Calculated properties

HSE06 on r2SCAN geometries run on low-density a-InGaZnO4 (ρ = 5.53 g/cm³), O atom (bonded to 2 In and 2 Zn; 3.26 Å from the defect) at an O vacancy (charge 0; the missing O was bonded to 3 In; nearest metals In at 1.8 Å, In at 2.3 Å, In at 2.3 Å, Ga at 3.6 Å and Zn at 3.6 Å) (remark: such values missed their lab check; a learned potential made the glass) finished: ¹⁷O quadrupole coupling constant (C_Q) = -2.07 MHz